formula  system  functional  remark  result
pair of neutral Mg and Cd atoms in vacuum  lowest state found, E(AB) − E(A) − E(B)  scalar-relativistic ωB97M-V  not checked against measurements  interatomic potential at 0.5 Å 1109.3 eV; interatomic potential at 0.6 Å 632.8 eV; interatomic potential at 0.7 Å 386.9 eV; interatomic potential at 0.8 Å 249.1 eV; interatomic potential at 0.9 Å 161.9 eV; interatomic potential at 1 Å 103.8 eV
aqueous CH4N2O  singlet; ligand, in any protonation state: urea  ωB97M-V/SMD//B3LYP-D4 with no outer waters  -  IAO-derived charge q on the most negatively charged ligating atom -0.74 e; maximum hydrogen IAO charge 0.345 e
bare a-InGaZnO4 surface  surface Zn atom (bonded to 3 O, and to N of the adsorbate; 1.5 Å below the adsorbate-free surface's top heavy atom) beside intact adsorbed ZrCp(NMe2)3, coverage = 0.86/nm2  HSE06 ΔSCF on r²SCAN+rVV10 geometries  its lab check passed, but had no case like this; one small patch, and a learned potential made the glass; its calibration, in a metal, may not carry over; at best metastable, as a reacted form is lower  Zn 2p3/2 core-electron binding energy (CEBE) from the adsorbate-free substrate's vacuum level on a scale anchored to one measured line 1027.25 eV
reaction TaF4(OH)(g) + e⁻ → TaF3(OH)(g) + F⁻(g)  -  ωB97M-V//ωB97X-D3(BJ)  not checked against measurements  thermodynamic energy threshold E_thr at 0 K 2.66 eV